Computed values

| crystal | space group | case | theory | remark | result |
|---|---|---|---|---|---|
| hexagonal MnBaCO3F2 | P63/m, #176 | chlorine-on-oxygen substitution (Cl_O), 1 in 18 | r2SCAN | - | net spin moment of the cell 29 μB; largest spin moment on one atom 4.324 μB |
| monoclinic Cu3Pt2 | Pm, #6 | neutral antisite platinum on the copper sublattice (Pt_Cu) (site 1 of 6), 30-atom cell, Cu-rich | vdW-DF-cx | doubtful: it includes the strain energy of another functional's geometry | defect formation energy 0.17 eV |
| monoclinic Zn3Pt8 | C2/m, #12 | - | PET-OMAD-S (machine-learned potential) | - | shear modulus (Hill average) 54.76 GPa; Young's modulus (Hill average) 151.5 GPa; highest zone-centre vibration of the computed cell 184.8 cm⁻¹; Poisson's ratio (Hill average) 0.384; longitudinal speed of sound in a polycrystal 3.990 km/s; transverse speed of sound in a polycrystal 1.734 km/s |
| tetragonal HfRb4Te4 | I-42m, #121 | (110) surface, 15.7 Å film | N12 | - | electron affinity 1.67 eV |
| monoclinic Cu2Pb3SrO6 | C2, #5 | - | r2SCAN | doubtful: the cell and its end members may not have kept one structure | energy of mixing from Sr2CuO3 and Pb2CuO3 in the Immm structure -19.24 meV/atom |
| trigonal Ir3Mg2Sb | P-3m1, #164 | - | PBEsol | - | energy of formation -0.27 eV/atom |
| monoclinic NaGeSbO5 | C2/c, #15 | tin-on-germanium substitution (Sn_Ge), 1 in 6 | HSE06 | doubtful: it includes the strain energy of another functional's geometry | substitution energy 1.35 eV |
| tetragonal CrTi2Zr2N5 | I4mm, #107 | - | PBEsol | not the ground state | density of states within about 0.2 eV of the Fermi level 0.366 states/eV per atom; spin polarisation near the Fermi level -6.84 %; largest spin moment on one atom 2.177 μB |
| TaW3Se7Te | P3m1 | neutral Se vacancy (site 6 of 7), 48-atom cell, from the pure elements | PET-MAD-S 1.6 (machine-learned potential) | doubtful: it includes the strain energy of another functional's geometry | defect formation energy 3.62 eV |
| trigonal VInCsCl6 | P312, #149 | - | MACE-MPA-0 (machine-learned potential) | not the ground state; without LO-TO splitting | top optical phonon 257 cm-1 |
| tetragonal AlCu2Ta | P4mm, #99 | neutral vacancy on the aluminum sublattice (V_Al), 32-atom cell, from the pure elements | LDA | doubtful: it includes the strain energy of another functional's geometry | defect formation energy 3.39 eV |
| monoclinic SnCdK2S4 | C2, #5 | (100) surface, 17.7 Å film | PBEsol | - | ionization energy 5.79 eV |
| tetragonal Ir5Ru | P4/mmm, #123 | (110) surface, 5.7 Å film | r2SCAN | doubtful | density of states within about 0.2 eV of the Fermi level 1.220 states/eV per atom |
| InGaAl4N2P4 | Cm | - | HSE06 | - | calculated band gap 1.49 eV |
| orthorhombic NbFePb2O6 | Amm2, #38 | neutral vacancy on the oxygen sublattice (V_O) (next to 2 Fe), 30-atom cell | PBEsol | not the ground state | mean outward shift of the defect site's first shell of neighbours 0.078 Å; largest shift of a host atom 0.135 Å |
| monoclinic SnGe5Si5C | Cm, #8 | - | PET-OMat-S (machine-learned potential) | - | bulk modulus 72 GPa |
| enargite Cu3AsS4 | - | bismuth-on-arsenic substitution (Bi_As), 1 in 4 | r2SCAN+D3(BJ) | - | substitution energy 0.48 eV |
| tetragonal ZnHg2STe2 | I-4m2, #119 | chlorine-on-sulfur substitution (Cl_S), 1 in 5 | r2SCAN+D4 | doubtful | substitution energy -0.15 eV |
| Zr2Al3 | P4/m | (110) surface, 14.0 Å film | r2SCAN | - | surface energy 2.20 J/m2 |
| rhombohedral PtMn3S8 | R-3m, #166 | two-dimensional crystal, 2 layers | HISS | - | calculated band gap 0.69 eV |
| tetragonal AlGa6La | P4/mmm, #123 | thallium-on-aluminum substitution (Tl_Al), 1 in 4 | HSE06 | doubtful: it includes the strain energy of another functional's geometry | substitution energy 1.06 eV |
| tetragonal Ag4Au4Pt | I4/mmm, #139 | (001) surface, 4.1 Å film | r2SCAN | doubtful: the k-mesh, or the interpolation on it, may be too coarse | density of states within about 0.2 eV of the Fermi level 0.224 states/eV per atom |
| Pt3CuAl6 | P3m1 | - | HSE03 | - | calculated band gap 0.00 eV |
| orthorhombic Ag4VHf5 | Cmmm, #65 | - | MACE-MPA-0 (machine-learned potential) | - | shear modulus (Hill average) 35.72 GPa; Young's modulus (Hill average) 96.55 GPa; highest zone-centre vibration of the computed cell 146.1 cm⁻¹; Poisson's ratio (Hill average) 0.351; longitudinal speed of sound in a polycrystal 3.627 km/s; transverse speed of sound in a polycrystal 1.736 km/s |
| tetragonal Rh2NpGe2 | I4/mmm, #139 | silicon-on-germanium substitution (Si_Ge), 10% Si | PBEsol | - | density of states within about 0.4 eV of the Fermi level 1.654 states/eV per atom; spin polarisation near the Fermi level 69.66 %; net spin moment of the cell 20.74 μB; largest spin moment on one atom 3.620 μB |
| cubic Pd2HfMg | Fm-3m, #225 | zirconium-on-hafnium substitution (Zr_Hf), 1 in 8 | HSE06 | - | density of states within about 0.4 eV of the Fermi level 0.500 states/eV per atom |
| LaB2C | R-3m | Ta substituting for La (3-fold site), 1 in 6 | r2SCAN | - | density of states within about 0.4 eV of the Fermi level 0.230 states/eV per atom |
| MoNiCu2 | P4mm | (110) surface, 7.3 Å film | r2SCAN+rVV10 | - | surface energy 2.59 J/m2 |
| Cu2CdSiS2Se2 | Fmm2 | - | PBEsol | - | energy of formation -0.45 eV/atom |
| trigonal GaBaGeH | P3m1, #156 | neutral native germanium interstitial (Ge_i), 36-atom cell | HSE06 | - | calculated widest gap near the Fermi level 0.417 eV; calculated gap between filled and empty levels 0.000 eV |
| rhombohedral Cu2RhBa2 | R-3m, #166 | iron-on-copper substitution (Fe_Cu), 1 in 14 | r2SCAN | doubtful: the cells may be in different spin or electronic states, so their differences needn't come from the stated change | density of states within about 0.4 eV of the Fermi level 0.687 states/eV per atom; net spin moment of the cell 4.363 μB |
| tetragonal In3AuMg12 | P4/mmm, #123 | neutral vacancy on the indium sublattice (V_In) (site 2 of 2), 32-atom cell | r2SCAN | - | density of states within about 0.4 eV of the Fermi level 0.394 states/eV per atom |